First-principles data

With PBEsol + harmonic transition-state theory on rescaled r2SCAN geometries and vibrations, we obtain for N interstitial migration in AlCTi₂ (space group P6₃/mmc) (in the fastest direction, within the (001) plane, under 1 bar of N2, as if the solution stayed dilute and no compound formed) (remark: not checked against measurements; reaching this path from the most stable site may cost more; beyond the dilute limit, so only a formal value) a log10 of the permeability in atoms/(m s) (100 °C) of 20.0, a log10 of the permeability in atoms/(m s) (400 °C) of 19.2 and a log10 of the permeability in atoms/(m s) (800 °C) of 18.9.